According to transition-state theory on r2SCAN+rVV10 with PBEsol's prefactor, a lone Ni adatom on stepped Rh(111) at the B step (triangular microfacet) (remark: this method missed its lab check on barriers; the slab's magnetism may be an artefact) has a rate per path of hopping on the terrace (25 °C) of 2.2e+09 s⁻¹, a rate per path of hopping on the terrace (100 °C) of 8.9e+09 s⁻¹, a rate per path of hopping on the terrace (250 °C) of 4.5e+10 s⁻¹ and a rate per path of hopping on the terrace (400 °C) of 1.1e+11 s⁻¹. At the transition-state theory on PBEsol with r2SCAN+rVV10's prefactor level, a lone Mo adatom on stepped Re(0001) at the B step (triangular microfacet) (remark: the same calculation in r2SCAN+rVV10 missed its lab check on barriers) shows a rate per path of hopping on the terrace (25 °C) of 3.7e+06 s⁻¹, a rate per path of hopping on the terrace (100 °C) of 5.6e+07 s⁻¹, a rate per path of hopping on the terrace (250 °C) of 1.2e+09 s⁻¹ and a rate per path of hopping on the terrace (400 °C) of 6.6e+09 s⁻¹.